{"formula": "ordered Sn₀.₅Ge₀.₅Te", "sg": "Cm, monoclinic", "case": "wavelength: 2000", "xc": "HSE06 with independent particles, at 2000 nm", "refractive index at 2000 nm, if that lies below the direct gap, on HSE06's bands": 5.91, "birefringence at 2000 nm, if that lies below the direct gap, on HSE06's bands": 0.336}